- Cu3AsS4 (space group Pmn21), Zn(As) center, site fraction 1/4: DFT-LDA (remark: doubtful: it includes the strain energy of another functional's geometry) substitution energy -0.95 eV
- Mg2Ni3As (space group R-3m), Zn(Ni) center, site fraction 1/12: r²SCAN substitution energy 0.48 eV